Q: What does detailed balance with unit sticking on r2SCAN+rVV10//rev-vdW-DF2 give for Al(acac)(CH₃)₂* on Ru(101̄5) (acac: acetylacetonate) (remark: the same calculation in rev-vdW-DF2 missed its lab check on binding energies; some starts fell apart, so it may be short-lived)?
A: The log10 of the desorption rate constant in s⁻¹ (200 °C) is -17.1, the log10 of the desorption rate constant in s⁻¹ (300 °C) is -10.6 and the log10 of the desorption rate constant in s⁻¹ (400 °C) is -6.0.

Task: estimate the r2SCAN+rVV10 result for the band of the O-H stretch of OH bonded to Si (the lower in wavenumber of 2 such; one mode per cell) at the reacting site after the step Hf-O-H* + HfCl4 → Hf-O-HfCl3* + HCl (earlier: HfCl4 binds at O-H and loses Cl as HCl, then H2O replaces the grafted group's Cl with OH, releasing HCl (three times)) on (101)-oriented alpha-cristobalite SiO₂ with 4.9 Q3 Si-OH surface sites per nm² (cell covering 1.6 square nanometres) (remark: not checked against measurements; the product may have lower forms).
Answer: infrared intensity (per cell, field normal to the surface) 11 km/mol

Task: estimate the RPBE result for Cr replacing Si in molybdenum disilicide (space group I4/mmm, #139) (remark: not checked against measurements).
Answer: formation energy relative to that of Cr's most stable site (extreme Mo-rich limit, where a native defect costs no energy) 0.00 eV, formation energy relative to that of Cr's most stable site (extreme Si-rich limit, where a native defect costs no energy) 6.25 eV and formation energy relative to that of Cr's most stable site (chemical potentials midway between their two extremes) 2.24 eV

Task: estimate the r2SCAN on r2SCAN+rVV10 geometries result for an O atom (bonded to C, and to Ti of the surface) of intact adsorbed acetic acid on clean (100)-oriented TiN surface (areal coverage of 0.86 per square nanometer).
Answer: Bader charge of O (ground state) -1.25 e, Bader charge of O (with the core hole, counting its charge) -0.77 e and adsorbate's gain of Bader electrons with the core hole (which overstates the charge transfer) 0.77

Task: estimate the one-shot HSE06 on r2SCAN+rVV10 orbitals and geometries result for a free-standing (110) film of 5 cation layers cut from polar orthorhombic (Pca21) HfO2 (polar axis c, bare) (remark: not checked against measurements; the k-mesh can miss a band edge).
Answer: ionisation energy (face with the higher vacuum level) 6.23 eV, ionisation energy (face with the lower vacuum level) 6.14 eV, electron affinity (face with the higher vacuum level) 1.57 eV, electron affinity (face with the lower vacuum level) 1.48 eV and theoretical band gap (counting any surface states) 4.66 eV

Task: estimate the r2SCAN + SOC result for Li2Ta3N5 (space group C2/m) (r2SCAN structure, axes b < c < a).
Answer: mean Fermi velocity 6.26 ×10⁵ m/s

Task: estimate the B3LYP-D4/C-PCM with no outer waters result for the [Cu(SO₄)₂]³⁻ anion in water (linear, singlet, ligand bound by 2 sulfuryl O; ligand, in any protonation state: sulfate).
Answer: bond length from Cu to the ligand's sulfuryl O 1.875 Å

Task: estimate the PBEsol on rescaled r2SCAN geometries (VASP) result for Au-site Ge at the (111) ISF in gold (space group Fm3̄m, #225) (remark: not checked against measurements).
Answer: segregation energy (on the site nearest the fault plane, negative if bound) -0.079 eV

Task: estimate the DFT-r2SCAN result for an O atom (bonded to 2 In and 2 Ga at 1.86 to 2.45 Å) in amorphous In-Ga mixed oxide with a molar In-to-Ga ratio of 2:1 (quenched structure 2, no defects) (remark: such values missed their lab check; a learned potential made the glass).
Answer: quadrupole coupling C_Q of ¹⁷O 4.53 MHz and field-gradient asymmetry η 0.74

Task: estimate the transition-state theory on rev-vdW-DF2//r2SCAN+rVV10 result for the reaction O-H* + WCl5 → O-WCl4* + HCl at a full inhibitor layer of (dimethylamino)trimethylsilane (bound by SiMe3(NMe2) + H* → SiC3H9* + C2H7N; 2.7 per nm²), less one molecule per cell, on amorphous Al₂O₃ surface bearing 7.2 OH groups per nm² (cell footprint 1.11 nm², gas pressure set to 10 Pa) (remark: not checked against measurements; an unconfirmed saddle; one patch of a glass that a learned potential made; the slab has a lower form; with estimated vibrations).
Answer: log10 of the net rate per site in s⁻¹, ignoring competing reactions (250 °C) 4.1, log10 of the net rate per site in s⁻¹, ignoring competing reactions (400 °C) 4.0 and log10 of the net rate per site in s⁻¹, ignoring competing reactions (550 °C) 4.0

Task: estimate the scalar-relativistic r2SCAN result for an isolated pair of neutral Na and W atoms (lowest electronic state found, positive if the W end is positive).
Answer: dipole moment (2 Å apart) -3.12 D, dipole moment (2.2 Å apart) -3.25 D, dipole moment (2.4 Å apart) -3.49 D and dipole moment (2.6 Å apart) -3.72 D

Q: What does r2SCAN+rVV10 give for single Cs atom on freestanding 1H-phase MoSe₂ monolayer with two Se vacancies on opposite faces at nearest sites (relaxed adsorbed position, 79 atoms per periodic cell of the sheet)?
A: The highest filled level relative to the vacuum (on the atom's side) is -4.15 eV and the lowest empty level relative to the vacuum (on the atom's side) is -3.56 eV.

Task: estimate the r2SCAN+rVV10 result for one Kr atom in Si₄O₅N₂ (amorphous) (at one supercell's bottleneck, ringed by 6 Si, 1 N and 5 O atoms and centred 1.96 Å from the nearest atom of the empty host, with a closest Kr–O contact of 2.61 Å) (remark: not checked against measurements; a learned potential made the glass).
Answer: barrier to permeation (highest point of the easiest path through the glass, relative to the free gas) 3.03 eV, barrier to diffusion (highest point of the easiest path through the glass, relative to the lowest site) 3.31 eV and zero-point correction to the barrier to permeation 0.02 eV

Q: What does HSE06 ΔSCF on r2SCAN geometries give for an In atom (with a share of the trapped electrons; neighbours O at 2.14, 2.23 and 2.25 Å; nearest metal Zn at 2.67 Å; 2.87 Å from the defect) at an O vacancy holding one H (charge -1; as H on metal; the missing O was bonded to 1 In, 1 Ga and 1 Zn; nearest metals Zn at 1.8 Å, In at 2.4 Å, Ga at 2.8 Å, In at 2.9 Å and Zn at 3.0 Å) in amorphous InGaZnO4 of low density (5.53 g/cm³) (remark: not checked against measurements; a learned potential made the glass; metals trap two of the electrons, and in HSE06 such forms are almost never as stable as charge +1; includes a lasting rearrangement of the glass; without the cell's charged background, about 0.2 eV higher per unit of positive charge)?
A: The core-level In 3d binding-energy shift (relative to its element's mean in the defect-free film) is -0.60 eV.

Q: What does HSE06 on r2SCAN+rVV10 geometries give for rock-salt GaN co-doped with 2.08 at.% Li and 4.17 at.% Zr (cation basis) (cell and ions relaxed to zero stress, single Ga₄₅Zr₂LiN₄₈ SQS cell) (remark: the same calculation in r2SCAN+rVV10 missed its lab check)?
A: The energy relative to the wurtzite phase is 832.2 meV per formula unit.

Task: estimate the r2SCAN+rVV10 result for the reaction Si-H + H2 → Si-H + H2 of one molecule with one Si-H bond in hydrogenated amorphous silicon nitride (SiN:H) with 20% H (modelled as Si44N62H26) (at one 1.47 Å bond picked for a low product, with the attacked Si bonded to 1 H and 3 N, and the leaving H to 1 Si, with the molecule beside it, before it reacts) (remark: the glass is a bond-switching model).
Answer: Bader charge of the attacked Si 2.96 e, Bader charge of the leaving H -0.66 e, Bader charge of the molecule's attacking H -0.02 e and Bader charge of the transferred H 0.02 e

Q: What does DFT-r2SCAN give for a Ga atom (bonded to 4 O at 1.83 to 1.93 Å) in a-InGaZnO (In:Ga:Zn = 2:2:1) (quenched structure 1, no defects) (remark: such values missed their lab check; a learned potential made the glass)?
A: The quadrupole coupling C_Q of ⁷¹Ga is 19.8 MHz and the field-gradient asymmetry η is 0.72.

Task: estimate the DD-r2SCAN result for interstitial H next to interstitial H in zinc-blende ZnS (space group F-43m) (in its lowest form at each charge) (remark: the pair may not be bound; not checked against measurements).
Answer: lowest principal value of the elastic dipole (positive if it expands the crystal) (charge +2, Fermi level at the valence band top) 12.9 eV, middle principal value of the elastic dipole (positive if it expands the crystal) (charge +2, Fermi level at the valence band top) 13.2 eV and highest principal value of the elastic dipole (positive if it expands the crystal) (charge +2, Fermi level at the valence band top) 16.3 eV

Task: estimate the DD-RSH-CAM result for Ir replacing Y in cubic yttrium(III) oxide (space group Ia3̄, #206) (site 8a, first coordination shell 6 × O, average site–O distance 2.28 Å) (remark: spin-orbit coupling matters here, and is left out; less sure for a partly filled d or f shell; the host's gap may be too wide).
Answer: transition level above valence band (0/-1) 5.39 eV, transition level below conduction band (0/-1) 1.70 eV, transition level above valence band (-1/-2) 5.94 eV and transition level below conduction band (-1/-2) 1.14 eV

Task: estimate the PBEsol on HSE06 geometries result for an O vacancy (charge 0; 0.4 Å into the orthorhombic Hf0.5Zr0.5O2 from the interface; nearest its centre are Zr at 1.8 Å, Hf at 1.9 Å and O at 2.6 Å) in a stack of interface model of orthorhombic Hf₀.₅Zr₀.₅O₂(100) on a-SiO₂ (remark: atoms' shifts narrowly missed their lab check; one small model of the interface; the alloy is an ordered stand-in).
Answer: initial-state Zr 3d binding-energy shift caused by the defect (one atom 1.8 Å from the defect's centre) -0.24 eV, initial-state Hf 4f binding-energy shift caused by the defect (one atom 1.9 Å from the defect's centre) 0.01 eV, initial-state O 1s binding-energy shift caused by the defect (mean over 2 atoms 2.6 Å from the defect's centre, the lower in value of 2 sorts there) 0.20 eV, initial-state O 1s binding-energy shift caused by the defect (one atom 2.6 Å from the defect's centre, the higher in value of 2 sorts there) 0.27 eV, initial-state O 1s binding-energy shift caused by the defect (one atom 2.9 Å from the defect's centre) 0.01 eV and initial-state O 1s binding-energy shift caused by the defect (one atom 3.0 Å from the defect's centre) 0.08 eV

Q: What does DFT-PBEsol give for interstitial O at the asymmetric 52.2° grain boundary (3 -4 0)/(2 -11 10) (Σ75) in bcc Mo (site ranked 58 of 142 from the most stable by a learned potential, 0.67 solute atoms per nm²) (remark: not checked against measurements; it moved off that site as it relaxed)?
A: The segregation energy from its most stable site in bulk Mo (negative if bound) is -2.23 eV.

Q: What does r2SCAN+rVV10//rev-vdW-DF2 give for COH adsorbed on the N-terminated (101̄1) surface of ε-TaN (remark: the same calculation in rev-vdW-DF2 missed its lab check)?
A: The formation energy (against CH4(g), H2O(g) and H2(g)) is 1.03 eV.

Task: estimate the r2SCAN+rVV10 result for H2O2 adsorbed on Si(111), with one CH3 on each top Si atom (coverage 0.87 per nm², intact) (remark: at best metastable, as a reacted form is lower in r2SCAN+rVV10).
Answer: shortest nonbonded distance from adsorbate H to surface C 2.36 Å, largest change in O-H bond length on adsorption 0.004 Å and largest change in O-O bond length on adsorption -0.001 Å

Q: What does r2SCAN-D4//ωB97X-D3(BJ) give for the dipolar dissociation (DD) of an isolated CF₃CH₂CHF₂ molecule by electron impact to give CF₃⁻ and isomerized CHF₂CH₂⁺ (parent molecule: 1,1,1,3,3-pentafluoropropane) (remark: not checked against measurements)?
A: The thermochemical threshold energy at 0 K is 9.96 eV.